DFT results

Task: estimate the DFT-HSE06 result for NbVRu (space group I4mm, #107).
Answer: ΔHf -0.3 eV/atom

Q: What does DFT-r2SCAN give for PtSn4 (space group Ccce)?
A: The ΔHf is -0.2 eV/atom.

Q: What does SevenNet-0 (machine-learned potential) give for Au3SnBi2 (space group I4/mmm, #139)?
A: The ΔHf is 0.0 eV/atom.

Q: What does DFT-PBEsol give for TaV3CN3 (space group P4mm, #99)?
A: The ΔHf is -1.0 eV/atom.